Simulation summary

crystal & symmetry & case & functional & remark & result \\
\hline
O$_{2}$Si & - & knocked-on oxygen atom, α-quartz structure, bonded to 2 Si, 180-atom cell at 0 K, kicked about 3° off [11-20], 22° from pointing at a bonded neighbour, on a line that passes 0.3 Å from the O atom 4.9 Å ahead, one trajectory after a recoil of 42.8 eV & r2SCAN molecular dynamics & - & number of surviving O vacancies 1; number of surviving Si vacancies 0.00; number of surviving interstitials, off-site atoms and antisites 2; number of atoms relocated to another lattice site of their own species 0.00; final PKA displacement 4.9 Å \\
clean (110) facet of Mo & - & reaction WF6 → WF5* + F*, 1.12 nm² cell & optB88-vdW//r2SCAN+rVV10 & r2SCAN+rVV10 missed its lab check on barriers; a higher saddle may lie on the way; a lower path may exist; the adsorbed molecule has a nearly broken bond & activation barrier relative to the adsorbed state 0.57 eV \\
the reaction CHCH(C)O* → CHCHO* + C* on Ir(211) & - & - & harmonic transition-state theory on r2SCAN+rVV10//rev-vdW-DF2 & the same calculation in rev-vdW-DF2 missed its lab check on barriers & log10 of the forward rate coefficient in s⁻¹ at 200 °C 6.8; log10 of the forward rate coefficient in s⁻¹ at 300 °C 7.9; log10 of the forward rate coefficient in s⁻¹ at 400 °C 8.7; log10 k$_{b}$ (s⁻¹ per site, unit coverages) at 300 °C 1.1 \\
the reaction Al(CH3CH(CH2)CH3)2(N(CH3)2)* → Al(CH3CH(CH2)CH3)2* + N(CH3)2* on Al-terminated γ-TiAl(110) & - & - & optB88-vdW//rev-vdW-DF2 & this method puts whole depositions too far uphill & ΔE of reaction with adsorbates at infinite separation 0.10 eV \\
m-HfO$_{2}$ & - & hydrogen-nitrogen pair (H$_\text{i}$–N$_\text{O}$), charge +2, on the O site with 3 Hf at 2.04 to 2.14 Å, atom: O with 1 N at 1.49 Å and 3 Hf at 2.21 to 2.26 Å, 1.5 Å from the defect & PBEsol ΔSCF on r2SCAN geometries & such values missed their lab check & O 1s binding energy shift with respect to the corresponding site in the pristine bulk 2.85 eV; ΔE$_{B}$(O 1s) relative to the perfect-crystal O site average 2.61 eV \\
gas-phase reaction ZnH(OiPr) → ZnH2 + Me2CO & - & - & ωB97M(2)//PBE0-D3(BJ) & not checked against measurements & ΔH_298K for the reaction 96.9 kJ/mol \\
a-InGaZnO$_{4}$ (low density, 4.75 g/cc) & - & O atom (bonded to 1 In and 2 Ga; 3.09 Å from the defect) at interstitial H (charge -1; as a hydroxyl; nearest metals Ga at 2.5 Å, Zn at 2.7 Å, In at 2.8 Å, In at 3.1 Å and In at 3.1 Å) & r2SCAN & not checked against measurements; a learned potential made the glass; metals trap two of the electrons, and in HSE06 such forms are almost never as stable as charge +1; includes a lasting rearrangement of the glass; without the cell's charged background, about 0.2 eV higher per unit of positive charge; with the core hole its sign may differ & ΔE$_{B}$(O 1s, initial state) with respect to the pristine-film O average -0.04 eV; initial-state chemical shift of the O 1s XPS binding energy from the same atom's defect-free value 0.30 eV \\
perovskite SrTiO3 & - & (110) film at -0.5% biaxial strain, space group P1, pseudocubic axes a ≤ b & PBEsol & the same calculation in PBEsol on the r2SCAN+rVV10 structure missed its lab check; its symmetry isn't settled & optical relative permittivity parallel to a 6.25; high-frequency relative permittivity ε$_{∞}$ in the b direction 6.23; optical-frequency dielectric constant for E ∥ c 6.25 \\
F-terminated α-Al$_{2}$O$_{3}$(0001) (10.2 F/nm²) & - & reaction Al* + 3 F* + 2 pyridine(g) → Al vacancy + AlF3(py)2(g) (py = pyridine) at a top Al atom (originally bonded to 3 F and 3 O), in a rebuilt form of the surface, 1.37 nm² cell & RPBE//r2SCAN+rVV10 & not checked against measurements; the starting site has a lower form; the surface has many rebuilt forms, and lower ones may exist & overall reaction energy per atom removed 0.91 eV \\
amorphous In-Ga-Zn oxide (In:Ga:Zn = 5:1:6) & - & metal atom (of those within 4 Å) whose 1s level changes most at an O vacancy (charge +2) & r2SCAN & such values missed their lab check; a learned potential made the glass; some sites include a lasting rearrangement of the glass & mean absolute ⁶⁷Zn quadrupolar coupling constant C_Q over 8 sites where that atom is Zn 31.0 MHz; 8-site minimum of the magnitude of C_Q = eQV_zz/h for Zn-67 where the atom in question is Zn 15.5 MHz; ⁶⁷Zn C_Q magnitude (max of 8 Zn sites) 51.8 MHz; 1σ scatter of absolute ⁶⁷Zn C_Q values over 8 sites occupied by Zn 14.3 MHz \\
Si-C bond breaking in the Si(CH$_{2}$SiH$_{3}$)$_{2}$(OH)-CH$_{2}$SiH$_{3}$ model cluster for SiC or SiCO (etch species: HF$_{2}$⁻, solvent: water) & - & 3 further explicit waters, etchant at 1 mol/L, associative path & PBE0-D3(BJ)/SMD//B3LYP-D4 & this method missed its lab check & ΔG(separated reactants → reactant complex) at 25 °C 18.5 kJ/mol; ΔG of TS1 for Si-F bond formation at 25 °C with respect to the separate reactants 86.0 kJ/mol; G$_{rel}$ of the intermediate (adduct, 25 °C, separated reactants as reference) 69.9 kJ/mol; G(TS2) − ΣG(isolated reactants) for Si–C bond breaking with H transfer at 25 °C 156.8 kJ/mol; Gibbs free energy of the product complex relative to the separated reactants at 25 °C -65.4 kJ/mol \\
Si–N bond scission in aqueous Si(NH$_{2}$)$_{3}$-N(CH$_{3}$)SiH$_{3}$, a molecular model of SiCN, by H2O with the aid of H$_{3}$PO$_{4}$ & - & 3 further explicit waters, etchant at 1 mol/L, associative path & r2SCAN-D4/SMD//B3LYP-D4 & this method missed its lab check; no saddle was found, so a constrained structure stands in for it & ΔG of TS1 for Si-O bond formation at 25 °C with respect to the separate reactants -2.6 kJ/mol; Gibbs energy of the ninth transition state relative to the separated reactants (Si-N breaks, 25 °C) -39.0 kJ/mol \\
decomposition of surface-bound Ta(CH$_{3}$O)$_{2}$ to surface-bound Ta(CH$_{3}$O) and CH$_{3}$O on silicon-terminated TaSi$_{2}$(10$\bar{1}$2) & - & - & r2SCAN+rVV10//rev-vdW-DF2 & the same calculation in rev-vdW-DF2 missed its lab check & forward barrier E$_{a}$,fwd, referenced to the adsorbed reactant 0.15 eV \\
gaseous PH(OtBu) & - & name: (tert-butoxo)hydridophosphorus & ωB97M-V//ωB97X-D3(BJ) & not checked against measurements & adiabatic IE 7.28 eV \\
free-standing (110) film of 10 cation layers cut from zinc blende (F-43m) GaN & - & indexed on a 4.5 × 4.5 × 4.5 Å cell, bare & r2SCAN+rVV10 & this method missed its lab check & surface relaxation of the metal-layer spacing d_1,2 compared with the bulk crystal (first layer outermost, mean of both surfaces) -15.8 %; surface relaxation of the metal-layer spacing d_2,3 compared with the bulk crystal (first layer outermost, mean of both surfaces) 4.0 %; surface relaxation of the metal-layer spacing d_3,4 compared with the bulk crystal (first layer outermost, mean of both surfaces) -1.3 %; surface relaxation of the metal-layer spacing d_4,5 compared with the bulk crystal (first layer outermost, mean of both surfaces) 0.4 %; surface relaxation of the metal-layer spacing d_5,6 compared with the bulk crystal (first layer outermost, mean of both surfaces) -0.3 % \\
V_O near the a-HfO$_{2}$/1L-MoS$_{2}$ interface & - & 1.1 Å into the amorphous HfO2 from interface 1, total charge +2, reaction: H in the O vacancy + H on a nearby anion → the vacancy + H2 & HSE06+D3(BJ) + transition-state theory with a kT/h prefactor & one path at one site in one model; may include a change elsewhere in the stack; not checked against measurements & base-10 logarithm of the reverse rate constant (s⁻¹) including zero-point energy at 125 °C -1.8; base-10 logarithm of the reverse rate constant (s⁻¹) including zero-point energy at 400 °C 4.4 \\
transition state in the aqueous cleavage of the Ga-O bond of Ga(OH)F(H2O)-OGa(OH)2(H2O) (a cluster model of Ga2O3) by OH⁻ & - & 3 further explicit waters, etchant at 1 mol/L, hydrolysis; at this point: Ga-O breaks & B3LYP-D4/C-PCM & - & Ga–O_LG distance (LG: leaving group) 2.724 Å; imaginary frequency magnitude 83 1/cm \\
AlMo$_{3}$ & Pm$\bar{3}$n, cubic & one F atom captured by the Al monovacancy, F next to 5 Mo & r2SCAN+rVV10 on rescaled r2SCAN geometries & not checked against measurements & binding energy of interstitial fluorine to the vacancy excluding ZPE (positive for attraction) 2.65 eV; trapping energy of interstitial fluorine at the vacancy (positive if trapping is favourable, including r2SCAN zero-point energy) 2.68 eV \\
BH$_{2}$(CF$_{3}$)⁺ → BH(CF$_{3}$)⁺ + H (gas phase) & - & - & ωB97M-V//ωB97X-D3(BJ) & not checked against measurements & D(0 K) 1.80 eV \\
diamond cubic Si & Fd$\bar{3}$m, cubic & interstitial manganese atom (Mn$_\text{i}$), net spin 5 μB at charge +2 and 4 μB at charge +1 & HISS + one-dimensional multiphonon theory with HSE06 coupling & the carrier changes its orbital on the way; other routes probably dominate; such values missed their lab check badly, and real capture can be far faster & hole capture cross-section σ$_{p}$ at 300 K via direct multiphonon emission, defect charge q = +1 before capture 6.9e-22 cm² \\
AlCl₃ on hydroxylated rutile SnO₂(110) (4.7 terminal OH, 4.7 bridging OH per nm²) & - & molecularly adsorbed at 0.78 per nm² & r2SCAN+rVV10 & a bond of the surface opens & net QTAIM charge of the adsorbate 0.06 e; E$_{vac}$(after adsorption) − E$_{vac}$(before adsorption) 0.59 eV \\
wurtzite AlN alloyed with Mg and Zr at 8.33% and 8.33% of the cation sites, respectively & - & (0001) film at +1% biaxial strain, one quasi-random Al40Mg4Zr4N48 cell, single domain & r2SCAN+rVV10 & this method missed its lab check & d$_{33}$,eff of a clamped film along the film normal 7.84 pm/V \\
O$_{4}$SiZr & I4$_{1}$/amd, tetragonal & iridium atom occupying a zirconium lattice site (IrZr), with the pure elements as reservoirs & HSE06 & a hybrid suits this metal reservoir poorly; not checked against measurements & charge-state -2 formation energy (E$_{F}$ at the VB maximum) 19.81 eV; charge-state -3 formation energy (E$_{F}$ at the VB maximum) 25.05 eV \\
bare W(110) & - & tetrakis(dimethylamido)hafnium adsorbed on a full inhibitor layer of isopropanol (bound by iPrOH → C3H7O* + ½ H2; 4.0 per nm²), 1.48 nm² cell, gas at 10 Pa & transition-state theory on r2SCAN+rVV10 & not checked against measurements; with estimated vibrations & log10(equilibrium coverage) of the molecularly adsorbed species at 250 °C, as a fraction of sites and with reactions neglected -9.0 \\
aqueous conversion of [GaCl(H2O)5]²⁺ (octahedral, singlet) to [GaCl(H2O)4]²⁺ (trigonal bipyramidal, singlet) & - & balanced by liquid water & PBE0-D3(BJ)/SMD//B3LYP-D4 with no outer waters & not checked against measurements & ΔG⦵ at 25 °C 24.0 kJ/mol \\
Ga2O3 & C2/m & β-gallia-type structure, axes b < c < a, β = 104°, in biaxial tension in (010), equal strains in the plane, free along its normal & r2SCAN & not checked against measurements; in r2SCAN an instability sets in before the peak & biaxial σ$_{ideal}$ (true stress, first peak) 23.0 GPa; biaxial engineering strain at peak stress 9 %; ideal strength normalized by the biaxial modulus 0.062 \\
Ru & P6$_{3}$/mmc, hexagonal & (20$\bar{2}$3) surface plane, unreconstructed, terrace ending in a close pair of planes, vicinal to (10-11), lowest-energy edge termination in PBEsol, whose least coordinated atom is Ru with 7 neighbours & PBEsol & not checked against measurements & surface formation energy 3.5 J m-2 \\
Au_Ta in a-Ru$_{37}$Ta$_{37}$N$_{26}$ & - & mean over sites & r2SCAN & not checked against measurements; a learned potential made the glass; only 2 sites gave a value & substitutional defect formation energy (bulk Au and bulk Ta reservoirs) 2.78 eV \\
monoclinic ZrO2 & P21/c & vacancy of Zr, net spin 0 μB at charge -2 and 1 μB at charge -3, in a metastable form at charge -3 & HISS & one charge is never the lowest (negative U); a lower electronic state was found; the carrier changes its orbital on the way; one vibration describes it poorly; the host also self-traps holes; from an extrapolated curve; such barriers missed their lab check, and real ones can be far lower & hole capture barrier from Marcus theory (initial charge state -3) 0.13 eV \\
the reaction TaF5* + AlI2* → TaF4* + AlFI2* on Al-terminated Al3Ta(110) & - & - & harmonic transition-state theory on RPBE//rev-vdW-DF2 & - & log10 of the forward reaction rate per site in s⁻¹ at unit coverages and 200 °C 11.3; log10 of the forward reaction rate per site in s⁻¹ at unit coverages and 300 °C 11.6; log10 of the forward reaction rate per site in s⁻¹ at unit coverages and 400 °C 11.8; log10 k$_{b}$ (s⁻¹ per site, unit coverages) at 300 °C 3.8 \\
Ti(N(CH3)2)2Cp adsorbed on Si-terminated C54-TiSi2(111) & - & - & optB88-vdW//rev-vdW-DF2 & the same calculation in rev-vdW-DF2 missed its lab check & formation energy taking Ti(s), CH$_{4}$(g), NH$_{3}$(g) and H$_{2}$(g) as the reference states 5.86 eV \\
Er-doped m-ZrO$_{2}$ (P21/c), 6.25 cat% Er, with 1.56% compensating O vacancies & - & clamped to the polar phase's (001) plane at +2% biaxial strain, in its own lowest orientation, one quasi-random Zr30Er2O63 cell & r2SCAN+rVV10 & - & density 5.946 g/cm3; effective polar phonon wavenumber 346 1/cm \\